Computed values

Crystal	Theory	Remark	Shortest interatomic distance to Mn at the equilibrium adsorption site (lowest in energy) [Å]	z_ad − z_top(clean) at the lowest-energy site [Å]	Bader charge in the ground-state adsorption site [e]	Absolute Hirshfeld spin moment of the adatom at its most stable site [μB]
a single Cu adatom on Mo(110) with Mn in a quarter of its top layer	DFT (PBEsol)	the added element's arrangement is assumed	2.37	1.72	-0.27	0.05
a single Ru adatom on W(110) with Mn in a quarter of its top layer	DFT (PBEsol)	the added element's arrangement is assumed	2.26	1.54	-0.57	0.02